First-principles data

| compound | symmetry | system | functional | remark | result |
|---|---|---|---|---|---|
| hydroxylated wurtzite ZnO(0001) (5.6 bridging OH/nm²) | - | surface O atom (bonded to 2 Zn, and to Sn of the adsorbate; 0.2 Å above the adsorbate-free surface's top heavy atom) beside the adsorbed product of the step O-H* + Sn(OMe)4 → O-Sn(OMe)3* + MeOH, coverage 0.92 per nm² | r2SCAN ΔSCF on r2SCAN+rVV10 geometries | its lab check passed, but had no case like this; the slab has an unscreened polarization field; the product may have lower forms | relaxation contribution to the O 1s chemical shift with respect to the substrate peak 0.06 eV |
| dissociation of adsorbed WCl6 into adsorbed WCl5 and Cl on I-covered, Si-terminated tetragonal WSi2(112) (4.8 I nm⁻²) | - | 1.24 nm² cell | harmonic transition-state theory on optB88-vdW//rev-vdW-DF2 | the same calculation in rev-vdW-DF2 missed its lab check on clean surfaces' barriers; the layer rearranges into a higher form than its reference, and a lower one may exist; the saddle has no imaginary mode on a rigid slab; may be too fast, as any rise to the separated fragments isn't counted | log10(kf/s⁻¹) at 200 °C 9.9; log10(kf/s⁻¹) at 300 °C 10.4; log10(kf/s⁻¹) at 400 °C 10.7 |
| amorphous In-Ga-Zn-O (In:Ga:Zn = 3:1:1) | - | O atom (bonded to 2 In and 1 Ga; to 1 In, 1 Ga and 1 Zn without the defect; 2.50 Å from the defect) at an O vacancy holding two H (charge 0; as two H on metals; the missing O was bonded to 4 In; nearest metals In at 2.1 Å, In at 2.2 Å, In at 2.4 Å, In at 2.6 Å and In at 3.8 Å) | HSE06 on r2SCAN geometries | such values missed their lab check; a learned potential made the glass; the structure isn't a minimum in HSE06 | ¹⁷O quadrupole coupling C_Q (eQV_zz/h) 6.31 MHz |
| silicon | - | substitutional Au next to an interstitial vanadium atom, charge +1, spin 1/2, about C2v symmetry, nucleus: Si with 4 Si at 2.36 to 2.37 Å, 7.07 Å from the atom with the most spin, mean of 2 alike | DD-PBE0 on HSE06 geometries | the ground state is unsure; may be spin-contaminated; the isotropic part lacks core polarization | isotropic part of the ²⁹Si hyperfine tensor 23.0 MHz; axial component b of the ²⁹Si hyperfine tensor (A∥ = a + 2b) 4.21 MHz |
| reaction Ni(iPr-dad)2* → Ni(CH3CH(CH3)NCHCHNC(CH3)CH3)(iPr-dad)* + H* on Ni/Si-terminated NiSi(111) precovered with 3.9 CH3 per nm² | - | 1.54 nm² cell, iPr-dad: 1,4-diisopropyl-1,4-diazabutadiene | harmonic transition-state theory on RPBE//rev-vdW-DF2 | any barrier to entering the layer is left out; may be too fast, as any rise to the separated fragments isn't counted | decadic logarithm of the reactive sticking coefficient at 300 °C in the absence of blocking by the layer -25.0 |
| bare Cu(111) | - | P atom (bonded to O and 3 Cl) of intact adsorbed POCl3, coverage 1.14 per nm² | r2SCAN ΔSCF on r2SCAN+rVV10 geometries | not checked against measurements; at best metastable, as a reacted form is lower | work-function-corrected P 2p3/2 binding-energy shift (φ of the adsorbate-free surface added) relative to P coordinated by O and 3 Cl in the free POCl3 molecule -2.45 eV; initial-state part of the P 2p3/2 shift (relative to P bonded to O and 3 Cl in gaseous POCl3, after adding the adsorbate-free surface's work function) 1.28 eV; final-state (screening) part of the P 2p3/2 shift (relative to P bonded to O and 3 Cl in gaseous POCl3, after adding the adsorbate-free surface's work function) -3.73 eV |
| ZrO2/SiO2 on Si(001) | - | Si atom (bonded to 1 H at 1.60 Å and 3 Si at 2.33 to 2.34 Å; bonded to the added H; 7.0 Å into the Si from the Si/SiO2 interface at the channel's upper face) at interstitial H (charge +1; 7.8 Å into the Si from the Si/SiO2 interface at the channel's lower face) in a stack | HSE06 | one small model of the interface | IAO atomic charge of silicon in the electronic ground state 0.22 e |
| zinc-blende InP | F-43m | N on P's site next to O on P's site, charge 0, spin 1/2, about Cs symmetry, nucleus: N with 4 In at 2.23 to 2.25 Å, part of the defect, 2.25 Å from the atom with the most spin | DD-PBE0 on HSE06 geometries | - | isotropic ¹⁴N hfcc 44.4 MHz; ¹⁴N anisotropic hyperfine constant b (A∥ = a + 2b) 3.31 MHz; e²Qq/h (¹⁴N) -0.29 MHz; Voronoi atomic spin population ρ 0.089 electrons |
| gallium arsenide | F-43m, no. 216 | iron replacing gallium at the arsenic core of the Lomer edge dislocation, Burgers vector 1/2⟨110⟩, line along ⟨110⟩, glide plane (001), core structure: 5/7 ring, one defect per 16.0 Å of line | r2SCAN | not checked against measurements; the crystal between the cell's cores is strongly sheared | 0/-1 charge-state transition energy in the bulk crystal, away from the dislocation, referenced to the bulk valence band edge 0.48 eV |
| SiC | P63mc | interstitial C at the threading edge (a-type) dislocation, 4H polytype, Burgers vector 1/3⟨11-20⟩, line along [0001], glide plane (1-100), lowest core structure found, one defect per 10.1 Å of line | dielectric-dependent r2SCAN hybrid on r2SCAN geometries | the same calculation in r2SCAN missed its lab check in Si; may not be converged with the cell's size; a better reconstructed core would probably bind less; may include the metastable core's own relaxation | dislocation binding energy of the defect with charge 0, positive if attractive 8.42 eV |
| subsurface interstitial C under the Si-terminated MnP-type RhSi(011) surface | - | axes b < a < c, 1.3 C atoms/nm², most stable site 2.15 to 4.3 Å deep | rev-vdW-DF2 | a whole plane shifted sideways, so it may depend on the slab's size | maximum host-atom displacement 0.63 Å; elastic strain energy stored in the host lattice 1.38 eV |
| near-interface C_O plus H in an a-HfO2/a-In3GaZn2O8 stack | - | 2.5 Å into the amorphous In3GaZn2O8 from interface 1 | HSE06 | one site in one model; the passivant doesn't stay bonded at the defect; its depth differs with its charge | net spin magnetic moment in charge state +3 0.00 μB |
| wurtzite GaN co-doped with Be (4.17% of cation sites) and Ge (4.17% of cation sites) | - | stress-free, one quasi-random Ga44Be2Ge2N48 cell | r2SCAN+rVV10 | not checked against measurements | basal-plane static dielectric constant at fixed strain 9.62; static dielectric constant along c at fixed strain 10.63 |
| hydroxylated monoclinic HfO2(-111) surface (2.3 terminal OH/nm², 2.3 bridging OH/nm²) | - | S atom (bonded to O and Cl, and to O of the surface; accepting an H bond from O) of intact adsorbed SOCl2, coverage 0.76 per nm² | r2SCAN ΔSCF on r2SCAN+rVV10 geometries | not checked against measurements; partly dissociated, with a bond stretched by over 18%; at best metastable, as a reacted form is lower; less sure, as electrons probably drifted into a level that the hole pulls down | S 2p3/2 CLS (ref. S bonded to O and 2 Cl in SOCl2 gas) -2.43 eV; final-state part of the S 2p3/2 XPS binding-energy shift relative to S bonded to O and 2 Cl in isolated SOCl2 -1.65 eV |
| Ti diffusion along the coincidence interface of Ru(0001) with O-terminated α-quartz SiO2(0001) | - | matched at 13:4 surface cells, rotated by 13.9°, SiO2 strained by -0.9% and -0.9% | r2SCAN | this method missed its lab check; an idealized interface; may depend on the cell's width; metastable, as the host can rebuild around the defect | segregation energy relative to the most stable site in bulk Ru (negative = favourable) -3.42 eV |
| 2H-MoS2 (P63/mmc) with I on 2.08% of the S sites (7.7×10²⁰ cm⁻³) | - | bulk layered crystal, periodic array of neutral dopants, at the undoped r2SCAN+rVV10 lattice, no spin-orbit coupling | TASK on r2SCAN+rVV10 geometries | not checked against measurements; its carriers are neither clearly free nor bound | VBM shift upon doping, with host-core alignment -0.008 eV; VBM spectral weight 98 %; VBM weight on I 0.2 %; Ev(minority spin) − Ev(majority spin) 0.028 eV |
| Si4O5N2/Si(001) | - | Si atom (bonded to 1 F at 2.03 Å and 3 Si at 2.33 to 2.49 Å; bonded to the added F; 1.3 Å into the Si from the interface) at an O vacancy with added F (charge +1; 0.3 Å into the amorphous Si4O5N2 from the interface) in a stack | HSE06 | one small model of the interface | IAO atomic charge of silicon in the electronic ground state 0.34 e |
| Cl adsorbed on clean Au(100), coverage 5.9 nm⁻² | - | 1.34 nm² cell | r2SCAN+rVV10 | from a provisional projection | ⟨ICOHP⟩ of intact Au–Au back bonds, before modification, surface Au sites taking up 1 added Cl -0.71 eV; average back-bond ICOHP to Au after surface modification (unbroken bonds, surface Au with 1 added Cl) -0.66 eV |
| aluminum arsenide | - | Be atom occupying an Al lattice site next to an As-site vacancy (Be(Al)–V(As)), charge 0, atom: Be with 3 As at 2.21 to 2.22 Å, part of the defect | r2SCAN | the vacancy's electrons may be shared out unevenly | Be Bader charge q (ground state) 1.54 e |
| A-lanthanum oxide | - | Co atom occupying a La lattice site (Co(La)), charge +2, spin 3, about Cs symmetry, nucleus: La with 7 O at 2.32 to 2.69 Å, 5.98 Å from the atom with the most spin | HSE06 | a lower, rearranged state exists | Voronoi atomic spin population ρ 0.013 electrons; atomic s spin population ρs (PAW sphere) 0.001 electrons; spin-up minus spin-down p occupation in the atom's PAW sphere 0.011 electrons; Nd↑ − Nd↓ in the atom's PAW sphere -0.002 electrons; f component of the site's PAW-sphere spin magnetisation 0.003 electrons |
| baddeleyite (zirconia) | - | Ge atom occupying a Zr lattice site next to a Si atom occupying a Zr lattice site (Ge(Zr)–Si(Zr)), in its lowest form at each charge | r2SCAN | not checked against measurements | charge-state -2 relaxation volume, Fermi level pinned to the valence band edge 18.1 Å^3; relaxation volume (charge state -2, electron reservoir at the CBM) 17.9 Å^3; strain derivative of the defect formation energy, dE_f/dε, for biaxial tension in the (001) plane, q = -2, EF at the VBM -49 meV/%; strain coefficient of the formation energy for uniaxial stress along [100], tension positive, charge state q = -2, EF = VBM -155 meV/% |
| GaAl3P4 | P-43m | interstitial Zn, an ordered alloy | G₀W₀@r2SCAN + r2SCAN relaxation energies | a lower state may be missing; the guest may have taken a host atom's site; not converged with the cell's size; not checked against measurements | E(0/2+) - E_VBM 1.54 eV |
| zirconium diboride | P6/mmm, no. 191 | Na atom occupying a Zr lattice site (Na(Zr)), rich limits set by the pure elements or spontaneous vacancies, ignoring other compounds | r2SCAN | not checked against measurements; may not be converged with the cell's size | defect formation energy of dissolved Na, Zr-rich chemical potentials, bulk Na reference 4.12 eV; defect formation energy of dissolved Na, B-rich chemical potentials, bulk Na reference 0.92 eV |
| Ge(111):H (1 H per top Ge) | - | etch step (*Ge)GeHF2 + HCl(g) → *GeH + GeHClF2(g) (HCl breaking the last Ge-Ge back bond), 1.25 nm² cell | r2SCAN+rVV10 | this method missed its lab check on barriers | E_act (adsorbed reactants → TS) 1.53 eV; ETS (relative to separated reactants) 1.25 eV; backward activation energy Ea,b (adsorbed products as reference) 1.45 eV |
| reactant-side complex on the gas-phase abstraction pathway from RuH2(PF3)4 + Cl to RuH(PF3)4 + HCl | - | doublet | ωB97M-V//ωB97X-D3(BJ) | not checked against measurements | enthalpy relative to the separated reactants at 298 K -47.7 kJ mol⁻¹ |
| CH2CH2OH adsorbed on Ru(0001) precovered with 1.9 (MeCp) per nm² | - | 1.59 nm² cell | r2SCAN+rVV10//rev-vdW-DF2 | the same calculation in rev-vdW-DF2 missed its lab check on clean surfaces | formation energy E_f with respect to gaseous CH4, H2O and H2 1.51 eV |
| β-Si3N4(0001) passivated by 6.0 NH2 and 6.0 NH per nm² | - | etch step (*N)2(*NH)Si(NH2) + HF(g) + HF(g) → (*N)2(*NH)SiF + HF(g) + NH3(g) (HF replacing NH2, with a second HF as the proton's relay), 1.50 nm² cell | ωB97M-V//r2SCAN+rVV10 with a CCSD(T) cluster correction | r2SCAN+rVV10 missed its lab check on barriers; a higher saddle may lie on the way; the saddle covers only a later part of the step | E(TS) − E(adsorbed state) 1.15 eV |
| Br at the Σ5 (210)[001] symmetric tilt grain boundary in bcc Mo | - | most stable interstitial site, one solute atom per 0.89 nm² | r2SCAN | this method missed its lab check | energy change on moving the solute from a substitutional site in bulk Mo to the segregation site -0.93 eV |
| gaseous SiHBr | - | name: bromosilylene | binary-encounter-Bethe (BEB) theory on G0W0 levels//ωB97X-D3(BJ) | not checked against measurements | total electron ionization cross section at 10 eV 0.133 Å²; total electron ionization cross section at 12 eV 0.741 Å²; total electron ionization cross section at 15 eV 2.33 Å²; total electron ionization cross section at 20 eV 4.60 Å²; total electron ionization cross section at 30 eV 7.20 Å²; total electron ionization cross section at 50 eV 8.63 Å² |
| amorphous In-Ga-Zn-O (In:Ga:Zn = 2:3:1) | - | O atom (bonded to 3 In and 1 Zn at 2.04 to 2.31 Å), defect-free, quenched sample 4 | r2SCAN with semicore states | such values missed their lab check; a learned potential made the glass | ¹⁷O quadrupole coupling C_Q (eQV_zz/h) -3.85 MHz |
| two-layer MoSSe stack with atomic planes Se, Mo, S, S, Mo, Se from bottom to top, under interlayer sliding from AbA BcB into AbA CaC stacking | - | at +4% biaxial strain, sites lettered from the bottom, anions in capitals | LDA | not checked against measurements | strained lattice constant a (fixed at the isolated layer's value at this strain) 3.309 Å; single-layer 2D elastic constant C11 100.4 N/m; single-layer 2D elastic constant C12 23.6 N/m |
| amorphous InGaZnO4 of low density (5.24 g/cm³) | - | metal atom (of those within 4 Å) whose 1s level changes most at an O vacancy (charge +2) | LAK ΔSCF on r2SCAN geometries | not checked against measurements; a learned potential made the glass; some sites aren't minima in HSE06; most sites include a lasting rearrangement of the glass | 1σ of the Zn 2p CLS (N = 21 sites with Zn as that atom) 0.52 eV |